Hf₃C₂N (space group Immm), neutral V(N) center, 30-atom cell, from the pure elements by PET-OMat-S (machine-learned potential) -> defect formation energy 3.59 eV